DFT results

rev-vdW-DF2 run on saddle point for N migration into the Al-terminated (110) surface of Al3Ti, between the most favorable site in the first 2.15 Å below the surface and the most favorable one 2.15–5 Å down, 1.4 N atoms/nm² finished: vibrational frequency of N in the fixed host (lower of two modes across the path) = 493 cm⁻¹, vibrational frequency of N in the fixed host (higher of two modes across the path) = 646 cm⁻¹